[DFT-r2SCAN] ErMoB3 (space group P21/m): resistivity times mean free path along worst axis = 26.5 ×10⁻¹⁶ Ω m²